First-principles data

* baddeleyite (zirconia), oxygen divacancy, charge +1, spin 1/2, on the O site with 4 Zr at a mean 2.21 Å and the O site with 3 Zr at a mean 2.09 Å, about C1 symmetry, nucleus: Zr with 6 O at 2.05 to 2.18 Å, 4.14 Å from the atom with the most spin: DD-PBE0 on HSE06 geometries (remark: hardly checked against measurements for such a metal; much of the isotropic part may be the PAW potential's error; the isotropic part is numerically unsure by about 3 MHz; the orbital term is left out, and may be large; the isotropic part lacks core polarization) ⁹¹Zr isotropic hyperfine coupling constant -50.8 MHz